## SnSb2Se2Te2 (R3m, #160), Li dopant on a Sn site (LiSn), substituted fraction x = 1/4
vdW-DF-C09 results
remark: doubtful: it includes the strain energy of another functional's geometry
substitution energy: -0.67 eV

## HfO2 (hafnia), slab cut parallel to the (001) plane, ~8 Å thick
GGA-PBE results
electron affinity: 2.04 eV

## NaAgTe (P4/nmm), neutral Na vacancy, 24-atom cell, from the pure elements
PBEsol+D3(BJ) results
remark: doubtful: it includes the strain energy of another functional's geometry
formation energy: 2.19 eV

## hcp yttrium (P63/mmc, #194)
DFT-LDA results
density of states within about 0.2 eV of the Fermi level: 1.960 states/eV per atom
mean Fermi velocity: 2.560 10⁵ m/s

## Li3Cd3Ag6Sn4 (Cm, #8)
PET-MAD-S 1.6 (machine-learned potential) results
bulk modulus: 56 GPa

## ordered Hf2Al0.5Ga0.5 (I422, #97)
GGA-PBE results
density of states within about 0.4 eV of the Fermi level: 0.964 states/eV per atom
energy of mixing from Hf2Ga and Hf2Al in the I4/mcm structure: -3.244 meV/atom

## InAl2P2As (Imm2), (100) surface, 8.0 Å film
HSE results
electron affinity: 3.88 eV

## Li2PdH4 (I4/mmm, #139)
GGA-PBE results
electron effective mass: 0.35 electron masses

## YSc2InN4 (I-4m2, #119), (100) surface plane, 6.9-Å-thick slab
GGA-PBEsol results
ionization energy: 3.76 eV

## rhombohedral tungsten disulphide, 2D sheet, 4-layer slab
optB88-vdW results
remark: doubtful
electron affinity: 4.11 eV

## TaNbWVO8 (Pm, #6)
GGA-PBEsol results
calculated band gap: 0.00 eV

## Si (silicon), (111) surface plane, slab thickness 9.4 Å, H-passivated
PW91 results
electron affinity: 3.74 eV

## tetragonal lanthanum dicarbide (I4/mmm, #139)
DFT-LDA results
density of states within about 0.2 eV of the Fermi level: 0.341 states/eV per atom
mean Fermi velocity: 7.260 10⁵ m/s

## Ga4AlAs5 (Cm)
GGA-PBEsol results
remark: doubtful: it relaxed to a cell whose proportions differ from the given one's by over 8%
electron effective mass: 0.04 electron masses

## Al2AsSb (R3m), neutral As-on-Sb antisite, 28-atom cell
HSE06@PBE results
calculated widest gap near the Fermi level: 1.093 eV
calculated gap between filled and empty levels: 1.093 eV

## ordered In0.5Ga0.5AlO3 (R3, #146), Sn dopant on a Ga site (SnGa), substituted fraction x = 1/4
GGA-PBEsol results
substitution energy: 2.83 eV